Calculated properties

When a chromium dopant on a hafnium site (Cr_Hf) in ZrHfO4 [Pc] (polar orthorhombic phase, Hf and Zr on alternating (001) planes, 0 charge state, spin S = 1, ≈C1 symmetry) is calculated with r2SCAN on HSE06 geometries, the total net spin on chromium atoms is 2.02 electrons, the total net spin on hafnium atoms is 0.01 electrons, the total net spin on oxygen atoms is -0.05 electrons and the total net spin on zirconium atoms is 0.02 electrons.

When the zinc–chromium complex (Zn_Si–Cr_i) in Si (q = -1, S = 5/2, approximately C_3v symmetry) is calculated with DD-PBE0 on HSE06 geometries, the total net spin on chromium atoms is 3.60 electrons, the total net spin on silicon atoms is 1.34 electrons and the total net spin on zinc atoms is 0.06 electrons.